First-principles data

SmGdO₂Se (P3m1, no. 156)
functional: DFT-r2SCAN
net magnetic moment excluding Sm 4f moments: 0.00 μB per formula unit

LiSmEuS₃ (C2/m, no. 12)
functional: DFT-r2SCAN
net magnetic moment excluding Sm 4f moments: 0.00 μB per formula unit

Cs₄CeSm₃S₈ (R3̄m, no. 166)
functional: r²SCAN+rVV10
net magnetic moment excluding Sm 4f moments: 1 μB per formula unit
μ_0M excluding Sm 4f moments: 0.024 T